Formula	Space group	Case	Method	Computed band gap [eV]	expt.
Sn2GeSi	P21/m	(001) surface, 14.0 Å film, hydrogen-capped	HSE12s	0.97	-
Sn₂PdLa	No. 63	(100) facet, 6.7 Å film	HISS	0.00	-
Mg6In2N	Fm-3m	(111) surface, 10.2 Å film	r²SCAN	0.00	-
Cu₂SrSe₂	No. 164	(11-20) facet, 8.2 Å film	HISS+SOC	2.25	-
Ge₂ZrF₈	No. 12	two-dimensional (2D) nanosheet, 1 layer	HISS	6.67	-
AgAu₃Pd₃	No. 176	-	r2SCAN+SOC	0.00	-
P₂WO₈	No. 164	two-dimensional (2D) nanosheet, 1 layer	HSEsol	2.88	-
Sn₄Co₃FeLa₄N₄	No. 121	-	SOGGA	0.00	-
Pd₂PtGe₄	No. 166	(11-20) facet, 9.8 Å film	HSE06	0.00	-
NbTiCN	No. 12	(110) facet, 7.8 Å film	HSE06	0.00	-
InPt₃Rh	No. 63	(001) facet, 5.9 Å film	HSE12	0.00	-
PbCs₂SbH	No. 11	(010) facet, 7.0 Å film	HSE06	1.40	-
InZn₂AgSr	No. 44	(100) facet, 8.7 Å film	HSE06	0.00	-
YSc3Ni4	R-3m	-	GAM	0.00	-
BiSnCuTe₃	No. 11	-	r²SCAN	0.00	-
LuLaO₃	No. 156	-	HSE06@PBE	5.97	LuLaO3 (perovskite, Pnma): optical gap 5.6 eV
SnInCu₂Pd₂	No. 107	(100) facet, 5.6 Å film	PBEsol	0.00	-
AuLiH₂	No. 166	(11-20) facet, 4.7 Å film	HSE12	2.73	-
Nb8Ir	I4/mmm	-	r²SCAN	0.00	-
In₂SrBa₂As₄	No. 12	(010) facet, 6.5 Å film	LDA	0.21	-
RhCrV₄	No. 10	-	HSE06	0.00	-
BiSrO₃	No. 148	-	r²SCAN	0.86	-
SnMgAt₄	No. 12	two-dimensional (2D) nanosheet, 2 layers	HSE06+D3	2.21	-
Hf3RhCo2Al3	P-62m	-	HSE12s	0.00	-